Simulation summary

We ran PBE+D3 on ordered In$_{0.5}$Ga$_{0.5}$S (P-6m2) and found that its hole effective mass m$_{h}$* harmonically averaged over directions is 0.350 m₀, its Voigt–Reuss–Hill shear modulus is 21.21 GPa, its polycrystalline Young's modulus (Hill) is 52.84 GPa, its elastic constant C$_{11}$ is 90.02 GPa and its elastic constant C$_{12}$ is 26.89 GPa.

When Li$_{2}$VO$_{3}$ (Cc) is calculated with PET-OMat-S (machine-learned potential) (remark: without LO-TO splitting), the ω$_{max}$(Γ) is 693 cm^-1.